Calculated properties

| Crystal | Symmetry | System | Functional | Change of the net moment by a vacancy [μB] |
|---|---|---|---|---|
| TiTa3C4 | Pm-3m | neutral C vacancy | r²SCAN | 0.00 |
| Ti4SnO10 | P-1 | neutral O vacancy | r²SCAN | 0.00 |
| ordered Ga0.5Al0.5Sb | R3m | neutral gallium-site vacancy (V_Ga) | r²SCAN | 0.00 |
| K2PbTe2 | Cmc21 | neutral potassium-site vacancy (V_K) | r²SCAN+rVV10 | 0.00 |